Calculated properties

[ωB97M-V//r2SCAN+rVV10] methylated amorphous SiO2 (a model of SiOCH), with 2.8 Si-CH3 and 1.4 OH per nm², reaction [C2H3O2]* + Hf(NMe2)4 → NMe2* + [C2H3O2]Hf(NMe2)3 (Hf(NMe2)4 = tetrakis(dimethylamido)hafnium) at a full inhibitor layer of acetic acid (bound by AcOH + OH* → C2H3O2* + H2O; 0.7 per nm²), 1.45 nm² cell (remark: not checked against measurements; a higher saddle may lie on the way; an unconfirmed saddle; one patch of a glass that a learned potential made; the slab may have a lower form): transition-state energy relative to the separated reactants = 0.06 eV, reaction barrier from the adsorbed state = 0.95 eV